First-principles data

With ωB97M-V/SMD//B3LYP-D4 with no outer waters, we obtain for [SeO3(OH)]⁻(aq) (tetrahedrally coordinated, S = 0 state) a Se IAO atomic charge of 2.50 e, a mean IAO partial charge per oxo oxygen of -1.03 e, an IAO partial charge of the OH ligand of -0.40 e and an IAO partial charge of the most positively charged hydrogen atom of 0.429 e.